Simulation summary

[r2SCAN] m-hafnium oxide, S(O)–Nb(Hf) center, most stable configuration of each charge state (remark: the supercell may bias an open shell's anisotropy; not checked against measurements): algebraically smallest eigenvalue of Pij, the elastic dipole tensor, in the -1 charge state with EF at the valence-band edge (positive if the crystal expands) = -1.2 eV, middle eigenvalue of the elastic dipole tensor, charge state -1, EF at the valence band maximum (positive for lattice expansion) = 9.5 eV, largest principal elastic dipole component, q = -1, Fermi level referenced to and set at the VBM (positive sign for lattice dilation) = 21.6 eV